Computed values

With r²SCAN+U+rVV10, quasi-harmonic to first order, we obtain for Mn3K2Br8 (space group R-3m, no. 166) a mean linear thermal expansion at 300 K by r2SCAN+U of 22.1 10⁻⁶/K, a mean Grüneisen parameter at 300 K by r2SCAN+U of 1.06 and a thermal pressure coefficient at 300 K by r2SCAN+U of 1.37 MPa/K. Calculations on NiMoTi3 (space group R3m, no. 160) with r²SCAN yield a density of 6.61 g/cm³, an energy above competing phases of 74 meV/atom, a cohesive energy of 5.02 eV/atom and a states at Fermi level of 0.84 per eV per atom.